Computed values

Formula  Space group  System  Method  Result  experimental value
RhFe₃N₄  No. 121  -  r2SCAN  formation enthalpy 0.07 eV per atom  -
Ga₃Nb₂Hf₃B  No. 193  -  r2SCAN  V/N 16.7 Å³ per atom  -
TlAgS  P4/nmm  -  r2SCAN+rVV10  magnetic moment 0.00 μ_B/atom  -
UCuSr₂O₆  No. 10  -  r2SCAN+U  magnetic moment 0.00 μ_B/atom  -
Tl2MnF6  P42/mmc  -  r2SCAN+U  largest atom-resolved magnetic moment 4.18 μ_B; magnetization 0.00 T; FM stabilisation energy against the most favourable competing order -30.8 meV per magnetic atom  -
half-Heusler SnRhTa  -  -  r2SCAN  formation enthalpy -0.52 eV per atom  -
FeMnRbCl₆  No. 216  -  r2SCAN+U+rVV10  largest atom-resolved magnetic moment 4.36 μ_B; magnetization 0.00 T; FM stabilisation energy against the most favourable competing order -179 meV per magnetic atom  -
Bi₃Mn₄Sb  No. 187  -  r2SCAN  calculated bandgap 0.00 eV  -
Pt₃NiY₄  No. 25  treated as non-magnetic  r2SCAN  density ρ 9.56 g/cm^3; cohesive energy (E_coh) 5.87 eV per atom; N(E_F) 0.70 per eV per atom  -
PbRb₄O₄  No. 114  -  PBE  V/N 24.4 Å³ per atom  -
Be₂Os₂U  No. 139  -  r2SCAN  FM stabilisation energy against the most favourable competing order 17.1 meV per magnetic atom  -
V₂O₃F  No. 7  -  r2SCAN+U  formation enthalpy -2.58 eV per atom  -
TiLa₂Rb₂S₆  No. 162  -  r2SCAN+rVV10  formation enthalpy -1.88 eV per atom  -
CuK₂As  No. 63  -  r2SCAN+rVV10  calculated bandgap 1.34 eV  -
KBaRu4Ge4  F222  -  r2SCAN  V/N 21.4 Å³ per atom  -
KH₄F₅  No. 88  -  PBE  density ρ 1.67 g/cm^3; decomposition energy (negative if stable) -27 meV/atom; cohesive energy (E_coh) 3.49 eV per atom  density 1.7 g/cm³ (scheelite type, single crystal, X-ray density, single-crystal X-ray diffraction)